DFT results

[r2SCAN] delta-U2Ti: cell volume per atom = 18 Å³ per atom
[r2SCAN] RbSc3Zr4B12O2 (P-6m2, No. 187): cell volume per atom = 11 Å³ per atom
[r2SCAN] RaBa3O4 (Pm-3m, No. 221): G = 36 GPa, modulus of elasticity in tension = 92 GPa
[r2SCAN+rVV10] Rb3CrSe4 (Pnma, No. 62): magnetization M = 0.1 μB/atom